Simulation summary

ErPtGe (space group Pnma)
functional: r²SCAN
remark: 4f levels left out
calculated band gap: 0.00 eV

Rb2Pb3Br8 (space group C2/m)
functional: HSE
calculated band gap: 3.87 eV

Tl₂HBr₃ (space group C2/c)
functional: HSE
calculated band gap: 3.31 eV

MgMnO(PO₄) (space group Cc)
functional: HSE
calculated band gap: 2.99 eV

C₁₀H₈ClMnN₃O₂ (space group P1̄)
functional: r2SCAN+rVV10
calculated band gap: 2.12 eV

potassium stannate trihydrate (K₂Sn(OH)₆) (space group R3̄)
functional: HSE
calculated band gap: 5.73 eV

Ta2OCl8 (space group C2/m)
functional: HSE
calculated band gap: 4.09 eV

CdZnGa₄S₈ (space group P4̄)
functional: HSE
calculated band gap: 3.40 eV

BaRu2Ga2B (space group P4/mmm)
functional: r²SCAN
calculated band gap: 0.00 eV

Ta₂NbAlB₈ (space group P6/mmm)
functional: r²SCAN
calculated band gap: 0.00 eV

Sr₃SnBi₃ (space group Pnma)
functional: r2SCAN+rVV10
calculated band gap: 0.00 eV

HgAsP (space group R3m)
functional: GW (G₀W₀@r2SCAN)
calculated band gap: 1.08 eV

KCmW₂O₈ (space group C2/c)
functional: r²SCAN
calculated band gap: 3.42 eV

Ra2LuReO6 (space group Fm-3m)
functional: HSE
calculated band gap: 0.76 eV

BaCeAuSe₂S (space group Cmcm)
functional: HSE
calculated band gap: 2.14 eV

NaTc2Br8 (space group P-1)
functional: HSE
calculated band gap: 1.17 eV